Computed values

third transition state in the aqueous cleavage of the Si-N bond of Si(OSiH3)(NH2)2-NHSiH3 (a cluster model of silicon oxynitride) by water, 3 further explicit waters, in pure water, associative path; at this point: H transfer by B3LYP-D4/C-PCM → d(Si–N) for the bond to the leaving group 2.021 Å, absolute value of the imaginary frequency 509 cm^-1
gas-phase dissociative electron attachment e⁻ + TiCpBr → TiCp⁻ + Br by ωB97M-V//ωB97X-D3(BJ) (remark: not checked against measurements; a ground state's spin is unsure) → thermodynamic threshold (T = 0 K) 4.31 eV
monoclinic ZrO<sub>2</sub> (P2<sub>1</sub>/c), S<sub>O</sub> center, Wyckoff 4e, neighbour shell 3 × Zr + 1 × O, d<sub>avg</sub> = 2.21 Å by DFT (r2SCAN) → r<sub>min</sub>(S–O), charge state q = +6 1.51 Å, Δr(S) from the lattice site, q = +6 1.36 Å, r<sub>min</sub>(S–O), charge state q = +4 1.59 Å, Δr(S) from the lattice site, q = +4 1.03 Å, r<sub>min</sub>(S–O), charge state q = +2 1.71 Å, Δr(S) from the lattice site, q = +2 1.38 Å
one Mo atom filling a single Sc vacancy 0.2 Å beneath the Al/Sc-terminated (111) facet of Al<sub>3</sub>Sc by BEEF-vdW on rescaled rev-vdW-DF2 geometries (remark: the same calculation in rev-vdW-DF2 missed its lab check on pure metals) → formation energy of substitutional Mo on the Sc site (referenced to the elemental solids) 0.58 eV, energy of segregation from the corresponding site 4.9 Å deep to this site (negative if favorable) -0.72 eV